Within r2SCAN+rVV10, wurtzite ZnO doped with 4.17% Co on the cation sites (stress-free, one quasi-random Zn46Co2O48 cell) is found to have an effective coordination number around Zn of 4.0, a mean bond distance of Zn to its bonded neighbours of 1.966 Å, an effective coordination number around Co of 4.0, a mean bond distance of Co to its bonded neighbours of 1.970 Å, an effective coordination number around O of 4.0 and a mean bond distance of O to its bonded neighbours of 1.967 Å.